Computed values

LDA predicts that tin germanide (SnGe) (I-4m2) has an electronic DOS in a window of about ±0.2 eV centered on the Fermi energy of 0.413 states/eV per atom and an average Fermi velocity of 12.66 10⁵ m/s.

r²SCAN gives ReSTe (P-6m2) an electronic DOS in a window of about ±0.2 eV centered on the Fermi energy of 0.818 states/eV per atom.

LAK gives intermetallic WMo4 (R-3m) an electronic DOS in a window of about ±0.2 eV centered on the Fermi energy of 0.702 states/eV per atom.

LDA gives Cs2Mn3N2Se (P6/mmm) (remark: not the ground state) an electronic DOS in a window of about ±0.2 eV centered on the Fermi energy of 0.600 states/eV per atom, an electron spin polarization in an energy window around E_F of -58.61 % and a maximum site-projected spin moment of 3.911 μ_B.

revPBE gives intermetallic HfTaMo2 (P4/mmm) an electronic DOS in a window of about ±0.2 eV centered on the Fermi energy of 1.262 states/eV per atom and an average Fermi velocity of 4.483 10⁵ m/s.

PBE gives HfNbCN (R3m) an electronic DOS in a window of about ±0.2 eV centered on the Fermi energy of 0.326 states/eV per atom and an average Fermi velocity of 6.748 10⁵ m/s.

PBE predicts that intermetallic Au2Ni3Sn2 (C2/m) (+1.5% [001] uniaxial strain) has an electronic DOS in a window of about ±0.2 eV centered on the Fermi energy of 0.657 states/eV per atom, a strain energy per atom of 0.806 meV atom⁻¹ and a uniaxial stress σ (positive in tension) of 1.023 GPa.

PBEsol gives CoPd3GeSi3 (Pm) an electronic DOS in a window of about ±0.2 eV centered on the Fermi energy of 0.292 states/eV per atom.

PBE predicts that intermetallic Sc3Ru2 (P63/m) (remark: doubtful) has an electronic DOS in a window of about ±0.2 eV centered on the Fermi energy of 0.503 states/eV per atom.

PBEsol predicts that In2GaAs2Sb (P3m1) has an electronic DOS in a window of about ±0.2 eV centered on the Fermi energy of 0.062 states/eV per atom.

RPBE predicts that intermetallic Ti2CuAl (Pmmm) has an electronic DOS in a window of about ±0.2 eV centered on the Fermi energy of 0.943 states/eV per atom and an average Fermi velocity of 3.185 10⁵ m/s.

PBE predicts that hafnium tin sulfide (HfSnS4) (Cmmm) (-2.4% (001) biaxial strain) has an electronic DOS in a window of about ±0.2 eV centered on the Fermi energy of 0.131 states/eV per atom, a strain energy per atom of 9.964 meV atom⁻¹ and an avg. in-plane stress (+ = tension) of -2.827 GPa.